Computed values

ε-Ag3Sn (space group Pmmn) by PBEsol, quasi-harmonic to first order → mean linear thermal expansivity at 300 K calculated with the PBEsol functional 20.4 ×10⁻⁶ K⁻¹, thermodynamic Gruneisen parameter γ$_{th}$ from PBEsol at T = 300 K 2.67, PBEsol thermal pressure coefficient at 300 K 6.00 MPa/K; vs experiment: linear thermal expansion coefficient 21 10⁻⁶/K (298 to 333 K)
cubic Ga1 Ni2 Sc1 (space group Fm-3m) by PBEsol, quasi-harmonic to first order → mean linear thermal expansivity at 300 K calculated with the PBEsol functional 14.3 ×10⁻⁶ K⁻¹, PBEsol mean coefficient of linear thermal expansion (CLTE) between 300 and 1000 K 15.0 ×10⁻⁶ K⁻¹, thermodynamic Gruneisen parameter γ$_{th}$ from PBEsol at T = 300 K 2.09
tetragonal Ba1 Pt1 Sn3 (space group I4mm) by PBEsol, quasi-harmonic to first order → mean linear thermal expansivity at 300 K calculated with the PBEsol functional 12.5 ×10⁻⁶ K⁻¹, PBEsol mean coefficient of linear thermal expansion (CLTE) between 300 and 1000 K 12.9 ×10⁻⁶ K⁻¹, thermodynamic Gruneisen parameter γ$_{th}$ from PBEsol at T = 300 K 1.69, PBEsol thermal pressure coefficient at 300 K 2.60 MPa/K
cubic Ge2 P1 (space group F-43m) by PBEsol, quasi-harmonic to first order → mean linear thermal expansivity at 300 K calculated with the PBEsol functional 6.2 ×10⁻⁶ K⁻¹, PBEsol mean coefficient of linear thermal expansion (CLTE) between 300 and 1000 K 6.8 ×10⁻⁶ K⁻¹, thermodynamic Gruneisen parameter γ$_{th}$ from PBEsol at T = 300 K 0.57, PBEsol thermal pressure coefficient at 300 K 0.99 MPa/K
cubic Pb7 Rh3 (space group Im-3m) by PBEsol, quasi-harmonic to first order → mean linear thermal expansivity at 300 K calculated with the PBEsol functional 15.2 ×10⁻⁶ K⁻¹, PBEsol mean coefficient of linear thermal expansion (CLTE) between 300 and 1000 K 15.6 ×10⁻⁶ K⁻¹, thermodynamic Gruneisen parameter γ$_{th}$ from PBEsol at T = 300 K 2.21, PBEsol thermal pressure coefficient at 300 K 3.94 MPa/K
Cs2NaRhF6 (space group Fm-3m) by PBEsol, quasi-harmonic to first order → mean linear thermal expansivity at 300 K calculated with the PBEsol functional 31.8 ×10⁻⁶ K⁻¹, thermodynamic Gruneisen parameter γ$_{th}$ from PBEsol at T = 300 K 1.67, PBEsol thermal pressure coefficient at 300 K 3.71 MPa/K
orthorhombic B4 Fe3 Ni2 (space group Immm) by PBEsol, quasi-harmonic to first order → mean linear thermal expansivity at 300 K calculated with the PBEsol functional 7.0 ×10⁻⁶ K⁻¹, PBEsol mean coefficient of linear thermal expansion (CLTE) between 300 and 1000 K 8.4 ×10⁻⁶ K⁻¹, thermodynamic Gruneisen parameter γ$_{th}$ from PBEsol at T = 300 K 1.28, PBEsol thermal pressure coefficient at 300 K 4.84 MPa/K
orthorhombic B4 La1 Ru4 Y1 (space group F222) by PBEsol, quasi-harmonic to first order → mean linear thermal expansivity at 300 K calculated with the PBEsol functional 5.0 ×10⁻⁶ K⁻¹, PBEsol mean coefficient of linear thermal expansion (CLTE) between 300 and 1000 K 6.0 ×10⁻⁶ K⁻¹, thermodynamic Gruneisen parameter γ$_{th}$ from PBEsol at T = 300 K 1.16, PBEsol thermal pressure coefficient at 300 K 2.72 MPa/K
trigonal Al5 C6 N4 Si5 (space group P3m1) by PBEsol, quasi-harmonic to first order → mean linear thermal expansivity at 300 K calculated with the PBEsol functional 2.6 ×10⁻⁶ K⁻¹, PBEsol mean coefficient of linear thermal expansion (CLTE) between 300 and 1000 K 4.6 ×10⁻⁶ K⁻¹, thermodynamic Gruneisen parameter γ$_{th}$ from PBEsol at T = 300 K 0.69, PBEsol thermal pressure coefficient at 300 K 1.58 MPa/K
TiP-type zirconium monoarsenide by PBEsol, quasi-harmonic to first order → mean linear thermal expansivity at 300 K calculated with the PBEsol functional 8.0 ×10⁻⁶ K⁻¹, PBEsol mean coefficient of linear thermal expansion (CLTE) between 300 and 1000 K 8.5 ×10⁻⁶ K⁻¹, thermodynamic Gruneisen parameter γ$_{th}$ from PBEsol at T = 300 K 1.55
ScNbGaC (space group P-6m2) by PBEsol, quasi-harmonic to first order → mean linear thermal expansivity at 300 K calculated with the PBEsol functional 7.1 ×10⁻⁶ K⁻¹, PBEsol mean coefficient of linear thermal expansion (CLTE) between 300 and 1000 K 7.8 ×10⁻⁶ K⁻¹, thermodynamic Gruneisen parameter γ$_{th}$ from PBEsol at T = 300 K 1.26
cubic Ag5 Yb1 (space group F-43m) by PBEsol, quasi-harmonic to first order → mean linear thermal expansivity at 300 K calculated with the PBEsol functional 18.9 ×10⁻⁶ K⁻¹, thermodynamic Gruneisen parameter γ$_{th}$ from PBEsol at T = 300 K 2.33, PBEsol thermal pressure coefficient at 300 K 5.04 MPa/K